| crystal | symmetry | functional | result |
|---|---|---|---|
| Ca3AuIn3Si2 | P-62m | DFT-r2SCAN | electrons per atom (filled shells, Au 5d) 9.6; band centre from the Fermi level (filled shells, Au 5d) -5.22 eV; electrons per atom (filled shells, In 5s) 1.2; band centre from the Fermi level (filled shells, In 5s) -6.11 eV; electrons per atom (filled shells, In 5p) 2.5; band centre from the Fermi level (filled shells, In 5p) -3.34 eV |
| NiCoP₂S₆ | C2, no. 5 | r²SCAN+rVV10 | nearest neighbours (P–S) 2.04 Å; nearest neighbours (Ni–S) 2.44 Å; nearest neighbours (Co–S) 2.48 Å |